DFT results

When a (111) film of SnCu$_{3}$ (roughly 9 angstroms thick) is calculated with TM, the calculated band-gap energy is 0.00 eV. We ran PBEsol on Hg$_{3}$TeSe$_{2}$ (Pm, No. 6) and found that its atomic volume is 30.8 Å3/atom. When the (110) InCuPtMg surface (F$\bar{4}$3m, No. 216) (9.0 Å thick film) is calculated with LDA (remark: doubtful), the electronic DOS in a window of about ±0.2 eV centered on the Fermi energy is 0.281 states/eV per atom. We ran mTASK on the (110) surface of beta-PbO2 (P42/mnm) (10.6 Å film) and found that its E$_{vac}$ − E$_{CBM}$ is 6.77 eV. When Te at the Se position in CdAg$_{2}$SiS$_{2}$Se$_{2}$ (C2, No. 5) (1 of 8 replaced) is calculated with r²SCAN+D3(BJ), the calculated largest gap near E$_{F}$ is 1.000 eV and the calculated energy gap between occupied and unoccupied states is 1.000 eV. We ran PBEsol+DMFT on ZrCrCN (R3m, No. 160) (remark: not the ground state) and found that its largest paramagnetic-state d-shell local moment at long times is 2.600 μ_B and its instantaneous d-shell moment (maximum over sites) is 2.956 μ_B. When Ni$_{2}$PtCo$_{3}$Fe$_{2}$ (Cmmm, No. 65) is calculated with vdW-DF-cx (remark: doubtful: it includes the strain energy of another functional's geometry), the heat of formation is -0.05 eV per atom. When Mg4Pb4TeS3Se4 (P1) is calculated with PBEsol, the heat of formation is -0.85 eV per atom.